Computed values

HSE06 ΔSCF on r²SCAN+rVV10 geometries gives a surface Ge atom (bonded to O and Ge, and to 2 O of the adsorbate; 1.2 Å below the adsorbate-free surface's top heavy atom) beside reacted O3 (split into O (on Ge) and O2 (on Ge)) on Ge(100)-(2×1), with one OH and one H on each dimer, and every OH on the same side of the row (coverage 0.78 per nm²) (remark: a 3p hole stands in for the 3d one; other products may be lower) a core-level Ge 3d5/2 binding energy (from the vacuum level of the adsorbate-free surface, calibrated to one measured line) of 35.39 eV and a core-level Ge 3d5/2 binding-energy shift (relative to the substrate's own line) of 1.43 eV.